Computed values

TiNbRu4Al2 (P4/mmm, no. 123) by GGA-PBEsol -> elastic constant C33 387.8 GPa, elastic constant C44 110.7 GPa, Poisson's ratio (Hill average) 0.299, longitudinal speed of sound in a polycrystal 6.603 km/s, transverse speed of sound in a polycrystal 3.536 km/s, elastic Debye temperature 487.9 K